DFT results

[DFT (r2SCAN)] Ni2P2Sc [I4/mmm, No. 139]: lattice parameter a = 3.735 Å, lattice parameter c = 9.248 Å, density ρ = 5.774 g/cm3, mean nearest-neighbor separation = 2.344 Å, shortest interatomic contact = 2.204 Å
[BLYP] As2K2Pt [C2/c, No. 15], neutral interstitial As (As_i), supercell size: 30 atoms (remark: doubtful): cell spin magnetic moment = 0.330 μ_B, maximum atom-resolved spin moment = 0.072 μ_B
[PET-MAD-S 1.6 (machine-learned potential)] Hg3S6Se2Zn5 [P3m1, No. 156], Hg-site Ga (GaHg) (site 3 of 3), sublattice concentration 1/9: substitution energy E_sub = -1.29 eV
[PET-MAD-S 1.6 (machine-learned potential)] AlY4Zn3 [R-3m, No. 166], (10-10) face, 4.3 Å thick film: surface energy per unit area = 1.23 J/m2
[DFT-PBEsol] CaMgPt2Al, (100) film, about 10 Å thick, with In for the outermost Al: E_vac − E_F = 3.85 eV
[hybrid DFT (HSE06)] Bi2SSc2Sr2 [I4/mmm, No. 139], (100) face, 7.3 Å thick film (remark: doubtful: it includes the strain energy of another functional's geometry): surface energy per unit area = 0.59 J/m2
[TM] GeIrMg [P4/nmm, No. 129], (100) face, 12.2 Å thick film: density of states within about 0.2 eV of the Fermi energy = 0.499 states/eV per atom
[DFT (r2SCAN)] PtRhSi2Y [I-4m2, No. 119], neutral Si vacancy (VSi), vs. pure elements, 25 atoms/cell: E_form = 2.39 eV
[PET-OMAD-S (machine-learned potential)] SrCa3Zn [Cm], neutral Sr interstitial, 30-atom cell, from the pure elements: E_form = 0.99 eV
[DFT-PBEsol] CuNi2Zn5 [I4/mmm, No. 139], Cu-site Pd (PdCu), sublattice concentration 1/4: density of states within about 0.4 eV of the Fermi energy = 0.406 states/eV per atom
[r2SCAN+rVV10] RbFeO6I [P312]: computed energy band gap = 0.97 eV
[DFT-PBEsol] Cu3InO8P2 [C2/m, No. 12]: V/N = 11.4 Å³ per atom
[r2SCAN+SOC] CaGe2Zn3 [C2/m, No. 12], (001) face, 13.5 Å thick film (remark: doubtful: it includes the strain energy of another functional's geometry): surface energy per unit area = 0.66 J/m2
[DFT-PBEsol] Mg2CdZn3Te6 [P1]: computed largest spacing between adjacent energy levels near the Fermi level = 1.358 eV, computed gap between the highest occupied and lowest unoccupied levels = 1.358 eV
[DFT (r2SCAN)] GaHf5 [Cmmm, No. 65], (010) face, 19.6 Å thick film: mean nearest-neighbor separation = 3.024 Å, separation of the film's two opposite outermost atomic planes = 17.39 Å, shortest interatomic contact = 2.977 Å
[DFT (r2SCAN)] Br6PoRb2 [I4/m, No. 87], neutral Po vacancy (VPo), supercell size: 36 atoms: avg. 1NN radial relaxation around the defect (+ outward, − inward) = -0.285 Å, maximum atomic displacement in the host lattice = 0.649 Å
[HISS] Sc2BiS [R-3m], (11-20) surface, 3.8 Å film: density of states within about 0.2 eV of the Fermi energy = 0.416 states/eV per atom
[DFT-PBEsol] TaMo6 [I4/mmm]: density of states within about 0.2 eV of the Fermi energy = 0.494 states/eV per atom, isotropic shear modulus μ (Hill approximation) = 124.5 GPa, VRH-averaged elastic modulus E = 323.9 GPa, elastic stiffness constant C11 = 487.8 GPa, elastic stiffness constant C12 = 164.8 GPa, elastic stiffness constant C13 = 164.1 GPa
[PET-MAD-S 1.6 (machine-learned potential)] HfS8Sn3 [R-3m, No. 166]: V/N = 23.6 Å³ per atom
[hybrid DFT (HSE06)] AgCuIn2Se4 [I-42m, No. 121], (100) face, 8.9 Å thick film: E_vac − E_VBM = 6.16 eV
[DFT (r2SCAN)] Ir5Pd [P-3m1, No. 164], (10-10) face, 9.4 Å thick film: E_vac − E_F = 5.25 eV
[DFT-PBEsol] ordered GaAs0.75Sb0.25 [Cm, No. 8], Sb-site Se (SeSb) (site 2 of 2), sublattice concentration 1/6: computed gap between the highest occupied and lowest unoccupied levels = 0.000 eV
[HISS] ordered Mg2In2.5Ga0.5, (001) thin film, about 14 Å thick, orientation given in the ordered crystal's axes, with aluminum in place of the outermost indium: E_vac − E_F = 3.88 eV
[AM05] Mg2Ag3PdAl4 [P1] (remark: doubtful: it includes the strain energy of another functional's geometry): formation energy = -0.22 eV atom⁻¹